Computed values

According to r2SCAN, dialuminum triselenide (R-3c) has a total magnetic moment per atom of 0.0 Bohr magnetons per atom. According to r2SCAN, Hf6Zr2C (R3m) has a total magnetic moment per atom of 0.0 Bohr magnetons per atom. At the r2SCAN level, VFe$_{2}$B$_{4}$ (Immm) shows a total magnetic moment per atom of 0.0 Bohr magnetons per atom. According to r2SCAN, LiMnBi (P4/nmm) has a total magnetic moment per atom of 0.0 Bohr magnetons per atom. According to r2SCAN, Fe$_{5}$B$_{12}$N$_{12}$S$_{5}$ (C2/m) has a total magnetic moment per atom of 0.0 Bohr magnetons per atom. According to r2SCAN, CrRhSn2 (Amm2) has a total magnetic moment per atom of 0.0 Bohr magnetons per atom. According to r2SCAN+rVV10, LiV$_{3}$Te$_{4}$ (P6$_{3}$/mmc) has a total magnetic moment per atom of 0.0 Bohr magnetons per atom. According to r2SCAN+rVV10, ZrRuF8 (C2/m) has a total magnetic moment per atom of 0.0 Bohr magnetons per atom. According to r2SCAN, Ag$_{2}$ZnRuO$_{4}$ (C2/m) has a total magnetic moment per atom of 0.2 Bohr magnetons per atom. At the r2SCAN+U level, MnGeBO$_{5}$ (Cmme) shows a total magnetic moment per atom of 0.0 Bohr magnetons per atom. According to r2SCAN+U+rVV10, Co$_{3}$O$_{2}$(TeO$_{3}$) (P1) has a total magnetic moment per atom of 0.1 Bohr magnetons per atom. At the r2SCAN+rVV10 level, chromium sesquiselenide (Pbcn) shows a total magnetic moment per atom of 1.2 Bohr magnetons per atom.